Calculated properties

HSE06 hybrid DFT run on CsIClF [R3m] finished: calculated direct band gap = 3.91 eV, calculated SOC-corrected band gap = 3.54 eV, calculated direct band gap with SOC = 3.66 eV
r²SCAN+rVV10 run on C₁₅H₂₄CrN₃ [R3] finished: elastic modulus c11 = 19.4 GPa, elastic modulus c12 = 7.3 GPa, elastic modulus c13 = 6.9 GPa, elastic modulus c33 = 26.0 GPa, elastic modulus c44 = 6.4 GPa, elastic modulus c14 = 3.1 GPa
r2SCAN meta-GGA run on W6Mo5Cr [P-1] finished: electric field gradient Vzz at Cr = 0.65 ×10²¹ V/m², EFG asymmetry (Cr) = 0.89, unsigned quadrupole coupling constant (QCC) of Cr = 2.34 MHz, highest Cr NQR frequency = 1.32 MHz
r2SCAN meta-GGA run on NiCoLa₂ [Amm2] finished: plasma frequency ωp = 2.41 eV, square root of the mean-square Fermi velocity = 2.91 ×10⁵ m/s, bulk resistivity × electron mean free path = 26.0 ×10⁻¹⁶ Ω m², smallest intraband plasma frequency = 1.34 eV, maximum Drude plasma frequency = 3.07 eV, resistivity × MFP along the best axis = 16.7 ×10⁻¹⁶ Ω m²
r2SCAN meta-GGA run on Mg2NiZn [Imm2] finished: average partial charge on magnesium by Bader partitioning = 1.52 e, average partial charge on nickel by Bader partitioning = -1.85 e, average partial charge on zinc by Bader partitioning = -1.18 e
r2SCAN meta-GGA run on Hf₅N₂ [C2/c] finished: shortest Hf–N distance = 2.22 angstrom
r2SCAN meta-GGA run on Ce5Ge3C [Pm] finished: m(C) = -0.08 μB
HSE06 hybrid DFT run on Rh₃CsS₅ [C2/m] finished: calculated direct band gap = 1.53 eV, calculated SOC-corrected band gap = 1.07 eV
r²SCAN+U run on Be3Mn4Ge3O12Se [P-43n] finished: oxygen 2p occupation number per atom = 5.1, occupied O 2p band center relative to the valence band maximum = -3.53 eV, selenium 4p occupation number per atom = 5.1, occupied Se 4p band center relative to the valence band maximum = -1.49 eV
r²SCAN+rVV10 run on NpTl₂Cs₃Cl₉ [P3̄m1] finished: electron effective mass = 24.00 m0
r²SCAN + SOC run on Sr₃SiO [Pnma] finished: spin-splitting energy ΔE (VB) = 0.00 meV, valence-band spin-splitting strength αv = 0.00 eV Å, spin splitting ΔCB = 0.00 meV, SOC-induced spin-splitting parameter α (conduction band) = 0.00 eV Å
r²SCAN+rVV10 run on AmCsSe₂ [P6₃/mmc] finished: m(Am) = 6.01 μB, m(Se) = -0.14 μB
HSE06 hybrid DFT run on GaDy₃O₆ [Cmc2₁] (remark: 4f levels left out) finished: calculated band gap Eg = 5.33 eV
r²SCAN+rVV10 run on Lu₂Se₃ [Fddd] finished: energy above the convex hull = 0.0 meV atom⁻¹, atomization energy per atom = 5.55 eV atom⁻¹, mass density = 7.35 g/cm³
r²SCAN+U+rVV10 run on VCoTlCl₆ [C2] finished: electric field gradient Vzz at V = -6.44 ×10²¹ V/m², EFG asymmetry (V) = 0.96, unsigned quadrupole coupling constant (QCC) of V = 8.10 MHz, highest V NQR frequency = 1.56 MHz
r²SCAN+rVV10 run on C₁₃H₂₁NO₃ [P2₁] finished: electron effective mass = 18.00 m0